r2SCAN meta-GGA run on Pt2MoO4 [P2/c] finished: shear modulus = 63 GPa, modulus of elasticity = 165 GPa
r2SCAN meta-GGA run on RbZr5N6 [P-3m1] finished: bulk modulus B = 179 GPa
r2SCAN meta-GGA run on BaMgO₆Te₂ [No. 205] finished: cell volume per atom = 17.7 Å³/atom
r2SCAN meta-GGA run on ScHf3C4 [R-3m] finished: calculated density = 10.38 g/cm³, energy relative to competing phases = 54 meV per atom, atomization energy per atom = 7.61 eV atom⁻¹, Fermi-level density of states = 0.28 per eV per atom
r2SCAN meta-GGA run on S₁₅Tm₁₁ [No. 12] (remark: 4f moments left out) finished: net magnetic moment μ = 0.00 μB/atom
r2SCAN meta-GGA run on wurtzite lanthanum nitride finished: calculated density = 5.79 g/cm³, energy relative to competing phases = 26 meV per atom, atomization energy per atom = 5.86 eV atom⁻¹; vs expt.: LaN (Fm-3m): density = 6.73 g/cm³, cohesive energy = 1205 kJ/mol (heats of formation)
r²SCAN+rVV10 run on (0001) Ba₂O₆SbSn surface [No. 160] finished: surface energy γ = 0.68 J/m2
DD-RSH-CAM with spin-orbit coupling run on GeSiAs2 [Pm] finished: calculated VBM–CBM gap = 1.91 eV
r2SCAN meta-GGA run on CsHfO₃Rb [No. 11] finished: calculated density = 6.02 g/cm³, energy relative to competing phases = -6 meV per atom, atomization energy per atom = 5.42 eV atom⁻¹
r2SCAN meta-GGA run on Sc₇Se₈ [No. 225] finished: spectral width of the transparent region above the lowest plasmon frequency = 0.00 eV, width of the energy window where the principal components of Re ε differ in sign = 0.00 eV, CIE 1976 a,b chroma = 29, L* = 37, color coordinate a* = 10, b* = -27
r2SCAN meta-GGA run on H₂MgPt [No. 166] finished: net magnetic moment μ = 0.00 μB/atom
r²SCAN+rVV10 run on BaCuAuO4 [C2/m], (100) surface finished: surface energy γ = 0.50 J/m2
r2SCAN meta-GGA run on Al₈Si [No. 139] finished: second-largest principal plasma energy ħω_p as a fraction of the largest = 1, integrated solar absorptance A_sol of an optically flat surface = 10 %, visible light transmittance of a film 200 nm thick = 0.00 %, −ε1/ε2 at 555 nm = 1.86, R(555 nm) = 88 %, difference in reflectivity between polarization directions at a wavelength of 555 nm = 2 points
phonons alone in r²SCAN, at 300 K run on GaHY [No. 63], spin-orbit: if heavy finished: intrinsic (phonon-limited) resistivity ρe-ph at room temperature (r²SCAN plus SOC correction, if any) = 28.91 μΩ-cm, electronic mean free path ℓ at room temperature from r²SCAN, with any spin–orbit coupling correction included = 6.1 nm
r²SCAN, with a whole hole run on berlinite (aluminum phosphate), element: O, hole: whole finished: first-inflection energy of the oxygen K absorption edge with a full 1s core hole = 537.3 eV, photon energy of the first O K-edge NEXAFS peak (FCH) = 537.9 eV, absorption cross-section at the first O K-edge peak with a full core hole = 2.235 Mb, O K-edge XAS energy at maximum intensity, E_max (FCH) = 537.9 eV
r²SCAN, from the Fermi surface run on Nb₆Si₅ [No. 72] finished: ⟨ωp⟩ = 2.51 eV
r2SCAN meta-GGA run on KZn4As2P [P4/mmm] finished: calculated density = 4.75 g/cm³, energy relative to competing phases = 1 meV per atom, atomization energy per atom = 2.38 eV atom⁻¹
r²SCAN, from the optical spectrum run on Ac₄AsS₃ [No. 65] finished: intraband plasma energy ħω_p = 4.48 eV
r2SCAN meta-GGA run on Li4Al20O31 [P1] finished: bulk modulus B = 204 GPa
r²SCAN+rVV10 run on O₆ScSr₂V [No. 225] finished: cell volume per atom = 12.1 Å³/atom
an optimally tuned hybrid (PBE-based, with a spin-orbit correction) run on aluminum arsenate (AlAsO₄) [No. 63] finished: calculated smallest vertical gap minus fundamental gap at the optimally tuned hybrid level = 0.00 eV
r²SCAN+U run on tribarium tungstate (Ba₃WO₆) [No. 87] finished: cell volume per atom = 16.6 Å³/atom
r2SCAN meta-GGA run on As₄CoFeMn₄ [No. 23] finished: bulk modulus B = 44 GPa
Boltzmann equation in PET-MAD, on a structure that the potential relaxed and DFT didn't run on N₄WY₂ [No. 62], temperature: 300 finished: ratio of coherences' conductivity κC to total lattice thermal conductivity at room temperature (Boltzmann equation, machine-learned force field) = 2.70 %, four-phonon scattering rate normalized to the total rate for heat-carrying phonons at room temperature (BTE with MLP force constants) = 3.1 %, phonon mean free path at which the normalized cumulative κL reaches 0.5 (BTE with an MLFF, T = 300 K) = 84.7 nm, κL along a at room temperature (MLIP, BTE) = 6.66 W/mK, κph,b (300 K, MLIP + BTE) = 10.89 W/mK, lattice contribution to the c-axis thermal conductivity at room temperature from Boltzmann transport theory with a machine learning potential (MLP) = 11.02 W/mK